NbTe3 in Cmcm / the Boltzmann equation for a metal (on r²SCAN's electron-phonon coupling, with PBEsol's spin-orbit correction) / electronic mean free path ℓ at T = 300 K from r²SCAN, with any spin–orbit coupling correction included: 4.4 nm / r2SCAN electron-phonon resistivity at 300 K, SOC-corrected where applicable: 67.06 μΩ·cm / electrical resistivity of a square nanowire 8 nm wide at 300 K (r2SCAN, with any SOC correction): 38.3 μΩ·cm / Drude relaxation time at 300 K (r2SCAN, with any spin-orbit correction): 9.1 fs / resistivity anisotropy ρ_max/ρ_min: 13.73 / ρ_ph(300 K) along the most conductive axis: 31.13 μΩ·cm